## LiSbSe2 (R-3m), neutral Se vacancy, 28-atom cell
DFT (PBEsol) results
average outward displacement of the defect's nearest neighbors: -0.019 angstrom
greatest distance moved by any host atom: 0.234 angstrom

## GeSiO₄ (P2₁, monoclinic), neutral Ge vacancy (VGe), 24 atoms per supercell
DFT (PBEsol) results
average outward displacement of the defect's nearest neighbors: -0.356 angstrom
greatest distance moved by any host atom: 0.915 angstrom

## Si6Ge5Sn (P3m1), neutral Si vacancy (site 2 of 6), 36-atom cell
r2SCAN meta-GGA results
average outward displacement of the defect's nearest neighbors: -0.544 angstrom
greatest distance moved by any host atom: 2.063 angstrom

## Nb₂W₂CN₃ (Pm, monoclinic), neutral N vacancy (VN) (site 3 of 3), 24 atoms per supercell
r2SCAN meta-GGA results
average outward displacement of the defect's nearest neighbors: -0.003 angstrom
greatest distance moved by any host atom: 0.094 angstrom

## HfZr₃O₈ (I-42m, tetragonal), neutral Zr vacancy (VZr) (site 1 of 2), 24 atoms per supercell
DFT (PBE) results
remark: doubtful
average outward displacement of the defect's nearest neighbors: 0.129 angstrom
greatest distance moved by any host atom: 0.185 angstrom

## Cd2Hg2Se3Te (Pm), neutral Te vacancy, 32-atom cell
DFT (PBEsol) results
average outward displacement of the defect's nearest neighbors: -0.105 angstrom
greatest distance moved by any host atom: 0.881 angstrom

## Co2NiSi6 (C2/m), neutral Ni vacancy, 36-atom cell
DFT (PBE) results
average outward displacement of the defect's nearest neighbors: -0.083 angstrom
greatest distance moved by any host atom: 0.090 angstrom

## NbWSe₃Te (P3m1, trigonal), neutral Te vacancy (VTe), 24 atoms per supercell
PBE+D3(BJ) results
average outward displacement of the defect's nearest neighbors: 0.146 angstrom
greatest distance moved by any host atom: 0.285 angstrom

## NiAs-type NiBi (P63/mmc), neutral Ni vacancy, 32-atom cell
r2SCAN meta-GGA results
average outward displacement of the defect's nearest neighbors: -0.012 angstrom
greatest distance moved by any host atom: 0.038 angstrom

## TiVO₄ (Cmmm, orthorhombic), neutral Ti-on-vanadium antisite (Ti_{V}), in-plane biaxial strain of +1%, (001)-oriented ({001} in the tetragonal setting), supercell size 24 atoms
DFT (PBE) results
average outward displacement of the defect's nearest neighbors: 0.028 angstrom
greatest distance moved by any host atom: 0.048 angstrom

## TiSiC₂ (P3m1, trigonal), neutral C-on-Si antisite (CSi) (site 2 of 2), 32 atoms per supercell
r2SCAN meta-GGA results
average outward displacement of the defect's nearest neighbors: -0.180 angstrom
greatest distance moved by any host atom: 0.276 angstrom

## 2H-tantalum diselenide (P6₃/mmc, hexagonal), neutral Se vacancy (VSe), 24 atoms per supercell
r2SCAN+D3(BJ) results
average outward displacement of the defect's nearest neighbors: 0.240 angstrom
greatest distance moved by any host atom: 0.530 angstrom